First-principles data

## trigonal NaHfReH6 in P3m1, #156
HSE06 results
calculated energy band gap: 2.28 eV

## cubic V6PdPt in Pm-3, #200
r2SCAN results
calculated energy band gap: 0.00 eV